First-principles data

ordered Al0.5In0.5P in P-4m2, tetragonal / DFT (PBEsol) / bulk modulus 77 GPa
bcc Ta(110) surface, 21.1 Å film / DFT (PBE) / mean distance to the nearest neighbour 2.838 Å / distance between the film's outermost nuclei 18.58 Å / shortest distance between two atoms 2.791 Å